compound & symmetry & case & theory & remark & calculated band gap [eV] \\
\hline
NiPtFe & - & (100)-oriented film, with a thickness of about 8 Å, orientation given in the ordered crystal's own axes & MS-PBEl & - & 0.00 \\
MnIr3 & P-6m2 & (11-20) surface, 6.7 Å film & PBEsol & doubtful & 0.00 \\
BiIn5Mg2(1 0 0) slab & No. 55 & d_slab = 16.9 Å & BEEF-vdW & - & 0.00 \\
ordered Hf0.5Ti0.5Si2 & No. 51 & - & N12 & - & 0.00 \\
NiRh3(1 1 0) slab & No. 47 & d_slab = 10.8 Å & HSEsol & - & 0.00 \\
GaAg2BS4 & No. 5 & - & PBEsol & doubtful: it relaxed to a cell whose proportions differ from the given one's by over 8% & 1.58 \\
Cr2Mn3RbS8 & No. 12 & - & HSE06 & doubtful: the run may have ended in a false, metastable or unconverged electronic or spin state & 0.00 \\
VZn2O4 & No. 12 & - & HSE06 & doubtful & 2.75 \\
AgLiSO4(1 0 0) slab & No. 82 & d_slab = 10.1 Å & r2SCAN & - & 3.32 \\
Fe2NiAs & I4/mmm & (100) surface, 7.0 Å film & TM & - & 0.00 \\
CaGa2SiN4 & I-42m & - & r²SCAN+rVV10 & - & 2.28 \\
Ge3Te4 & C2/m & - & mTASK & - & 0.00 \\
ordered Zr2PtPdAl0.5Ga1.5 & No. 44 & - & HSE06 & - & 0.00 \\
InMgBr3(0 1 0) slab & No. 62 & d_slab = 3.9 Å & HSE06 & - & 4.33 \\
Pd8AuSn6 & R-3 & (11-20) surface, 7.8 Å film & HSE06 & - & 0.00 \\
BiHgAs(11-20) slab & No. 160 & d_slab = 6.0 Å & HSE06 & - & 0.48 \\
K2RbCl3(0 1 0) slab & No. 71 & d_slab = 9.5 Å & PBE0@PBE & - & 6.84 \\
Cu2TlCsCl4(0 1 0) slab & No. 23 & d_slab = 7.9 Å & r2SCAN & - & 3.34 \\
ZnBa3N2O(1 1 0) slab & No. 123 & d_slab = 8.6 Å & HISS & - & 1.73 \\
AuZn5 & P-62m & (10-10) surface, 4.1 Å film & vdW-DF-C09 & - & 0.00 \\
CuWTa2 & - & (110)-oriented film, ~9 Å thick, outermost Cu replaced by Ag & HISS & - & 0.00 \\
Rb2Te5(0 0 1) slab & No. 12 & d_slab = 10.2 Å & HSE12 & - & 1.46 \\
AlNiNO & No. 129 & - & PBEsol+DMFT & - & 0.00 \\
La3B2N4(1 0 0) slab & No. 71 & d_slab = 5.4 Å & HSEsol+SOC & - & 0.00 \\